Ge(NH2)2F2 (C2/m, No. 12) was studied in r2SCAN+D4, where its volume equals 8.1 Å³ per atom.
Pb2Pr4Cl3 (P-3m1, No. 164) was studied in r2SCAN with the coupling to phonons, where its Sommerfeld coefficient γ in r2SCAN equals 7.83 mJ/(mol K²).
Within DFT-r2SCAN, YAl2Si2 (P-3m1, No. 164) is found to have a shear modulus of 46 GPa and a Young's modulus of 117 GPa.
Within PBE0, Li2PbF6 (lithium hexafluoroplumbate(IV)) (P-31m, No. 162) is found to have a formation energy of -2.51 eV per atom.